First-principles data

* orthorhombic MnFeCo$_2$Ni$_4$ (space group Pmm2), -3% biaxial strain in the (001) plane: GGA-PBEsol net magnetization 1.3 μB per atom
* YCuO3 (space group Pm-3m): LDA density of electronic states g(E) within roughly 0.2 eV on either side of the Fermi level 0.196 states/eV per atom
* Hf2MoCo6Al3 (space group P4/mmm): r²SCAN (remark: doubtful: it includes the strain energy of another functional's geometry) formation energy -0.3 eV/atom
* orthorhombic Mn$_2$Li$_3$Au$_3$ (space group Pmmm): GGA-PBEsol (remark: not the ground state; without LO-TO splitting) maximum zone-center phonon frequency (no LO-TO splitting) 415 1/cm
* triclinic Au$_5$AsS$_4$ (space group P-1): vdW-DF-C09 (remark: doubtful: it includes the strain energy of another functional's geometry) formation energy 0.0 eV/atom
* orthorhombic BaCe$_2$O$_4$ (space group Cmcm): GGA-PBEsol D$_{calc}$ 6.830 g/cc, average nearest-neighbor distance 2.357 Å, length of lattice vector a 3.526 Å, length of lattice vector b 11.66 Å, unit cell dimension c 11.39 Å, avg. NN distance at the Ce site (6 neighbors) 2.378 Å
* WCo2Zn (space group P4/mmm), -2.4% biaxial strain in the (001) plane: GGA-PBEsol atomic volume 12 A^3/atom
* TiO$_2$(B), +1% uniaxial strain along [100], other dimensions held: MS0 calculated E$_g$ 3.3 eV; vs measured: TiO2 (TiO2 (B), C2/m): band gap = 3.0 eV (n-type)
* orthorhombic MnFe$_5$Co$_2$ (space group Pmmm): GGA-PBEsol density of electronic states g(E) within roughly 0.2 eV on either side of the Fermi level 0.846 states/eV per atom, spin polarization near the Fermi level 41.46 %, largest on-site spin moment 2.497 Bohr magnetons
* orthorhombic LaY$_2$ScP$_4$ (space group Imma), -2.25% biaxial strain in the (001) plane: PET-OMAD-S (machine-learned potential) strain energy per atom 11.56 meV/atom, avg. in-plane stress (+ = tension) -3.885 GPa
* trigonal SnTaS$_2$Te$_2$ (space group P3m1): LDA calculated E$_g$ 0.0 eV
* MnGeI4 (space group C2/m): r2SCAN+rVV10 atomic volume 35 A^3/atom